Q: What does HSE06 give for a (100)-oriented surface of Pd8Al2Sb (palladium aluminum antimonide) [C2/m, monoclinic] (6.6 Å thick)?
A: The DOS within ~0.2 eV of EF is 0.306 states/eV per atom.

Task: estimate the PBEsol result for As_O (2-fold site) in CoVO4 (cobalt vanadium oxide) [Cmcm, orthorhombic] (1 out of 24).
Answer: total spin moment ms of the cell 9 μB and maximum local spin moment 2.397 μB

Task: estimate the LAK result for neutral V_Al (6-fold site) in Mg2InAl3O8 (magnesium indium aluminum oxide) [C2/m, monoclinic] (periodic cell with 28 atoms).
Answer: total spin moment ms of the cell 3 μB and maximum local spin moment 0.604 μB

Task: estimate the MGGAC result for the (110) surface of WPt4 [I4/m] (13.2 Å film).
Answer: electron work function 4.93 eV

Q: What does PBEsol give for the (10-10) surface of LaNi2In [P63/mmc] (11.5 Å film)?
A: The electron work function is 3.37 eV.

Task: estimate the LDA result for rocksalt aluminum nitride.
Answer: calculated largest Eg near the Fermi energy 4.511 eV and calculated ε(lowest unoccupied) − ε(highest occupied) 4.511 eV
Experiment gives AlN (hexagonal, P63mc) a band gap of 6.28 eV (0 K).

Q: What does HSE12s give for a (100)-oriented surface of CaMnFeGe2 (calcium manganese iron germanide) [I-4m2, tetragonal] (3.9 Å thick) (remark: doubtful)?
A: The electron work function is 3.80 eV.

Q: What does HSE06 give for Mn_W in scheelite calcium tungstate (Mn doping level: 25%)?
A: The calculated largest Eg near the Fermi energy is 2.257 eV, the calculated ε(lowest unoccupied) − ε(highest occupied) is 2.257 eV, the total spin moment ms of the cell is 1 μB and the maximum local spin moment is 0.877 μB.